Calculated properties

When nonpolar orthorhombic Pbcn HfO2 co-doped with 3.12% Al on the cation sublattice and 1.56% H on the anion sublattice (no applied stress, one SQS realization with cell contents Hf31AlO63H) is calculated with r²SCAN+rVV10, the effective coordination number of Al is 5.0, the mean bond length of Al is 1.895 Å, the effective coordination number of Hf is 5.8, the mean bond length of Hf is 2.079 Å, the effective coordination number of O is 2.9 and the mean bond length of O is 2.072 Å. We ran r²SCAN+rVV10 on AlN in the flat-layer P6_3/mmc-type hexagonal structure (planarity imposed), with Zn on 8.33% and Zr on 8.33% of cation sites (Al40Zn4Zr4N48 SQS supercell, one configuration, coherent with wurtzite (0001) at 0% biaxial strain) and found that its effective coordination number of Al is 3.5, its mean bond length of Al is 1.832 Å, its effective coordination number of Zn is 3.4, its mean bond length of Zn is 1.940 Å, its effective coordination number of Zr is 4.1 and its mean bond length of Zr is 2.019 Å. When AlN in the flat-layer P6_3/mmc-type hexagonal structure (planarity imposed), with Sr on 8.33% and Ge on 8.33% of cation sites (no applied stress, one SQS realization with cell contents Al40Sr4Ge4N48) is calculated with r²SCAN+rVV10, the effective coordination number of Al is 4.3, the mean bond length of Al is 1.955 Å, the effective coordination number of Sr is 5.0, the mean bond length of Sr is 2.309 Å, the effective coordination number of Ge is 4.8 and the mean bond length of Ge is 1.959 Å.